Simulation summary

| Formula | Space group | Method | Remark | Magnetic moment per atom [μB/atom] |
|---|---|---|---|---|
| MoO₆Re | No. 225 | PBE | - | 0.0 |
| CrLiNaO₄ | No. 24 | r²SCAN | - | 0.0 |
| BeMoO4 | P63mc | r²SCAN | - | 0.0 |
| Be₂H₇La | No. 11 | r²SCAN | - | 0.0 |
| CsF₆FeLi₂ | No. 71 | r2SCAN+U | - | 0.0 |
| KSrTe₄ | No. 125 | r²SCAN | - | 0.0 |
| H₂MgO₄Si | No. 6 | r²SCAN | - | 0.0 |
| Cl₂Mn | No. 224 | r2SCAN+U | - | 0.0 |
| KPPt₃ | No. 129 | r²SCAN | - | 0.0 |
| B₂BeRe₆ | No. 180 | r²SCAN | - | 0.0 |
| MnNa₈O | No. 164 | r²SCAN | - | 0.0 |
| Cs₂GaGdO₄ | No. 4 | r²SCAN | the magnetic order is undecided | 0.9 |
| Al₇Ni₃ | No. 229 | PBE | - | 0.0 |
| FHfKO₂ | No. 123 | r2SCAN+rVV10 | - | 0.0 |
| HfLu₂O₅ | No. 15 | r²SCAN | - | 0.0 |
| C₃N₃Ta₄W₂ | No. 166 | r²SCAN | - | 0.0 |